Task: estimate the r²SCAN+SOC result for the (11-20) face of hexagonal Mg3Pd (space group P6_3/mmc, no. 194) (4.6 Å thin film) (remark: doubtful).
Answer: electronic density of states near the Fermi level (within about 0.2 eV) 0.399 states/eV per atom

Q: What does optB86b-vdW give for Li2CaGe (space group Fm-3m)?
A: The theoretical occupied-unoccupied gap is 0.000 eV.

Task: estimate the MACE-MPA-0 (machine-learned potential) result for a neutral Nb-on-Sc antisite in Sc6NbO12 (space group R-3) (38-atom cell, from the pure elements).
Answer: formation energy -0.9 eV

Task: estimate the DFT-HSE06 result for a neutral native C interstitial (C_i) in hexagonal ZrCoC (space group P-62m, no. 189) (27 atoms per supercell).
Answer: electronic density of states near the Fermi level (within about 0.4 eV) 0.194 states/eV per atom, DOS spin polarization near E_F 51.14 %, total magnetization of the cell 10.23 Bohr magnetons and maximum site-projected spin moment 1.540 Bohr magnetons

Q: What does DFT-PBEsol give for hexagonal TaMnGe (space group P-62m, no. 189)?
A: The electronic density of states near the Fermi level (within about 0.4 eV) is 0.716 states/eV per atom, the DOS spin polarization near E_F is 10.25 % and the maximum site-projected spin moment is 0.751 Bohr magnetons.

Task: estimate the DFT-PBEsol result for P on the S site (PS) (site 1 of 2) in orthorhombic ordered ScSe0.25S0.75 (space group Cmmm, no. 65) (1 of 12 replaced).
Answer: electronic density of states near the Fermi level (within about 0.4 eV) 0.472 states/eV per atom

Q: What does SG4 give for the (001) face of orthorhombic Ti3TaMo8 (space group Immm, no. 71) (9.5 Å thin film)?
A: The theoretical band gap is 0.0 eV.

Q: What does DFT-r2SCAN give for the (100) face of tetragonal MgAgCu2 (space group I4/mmm, no. 139) (7.7 Å thin film) (remark: doubtful: the k-mesh, or the interpolation on it, may be too coarse)?
A: The electron work function is 4.0 eV.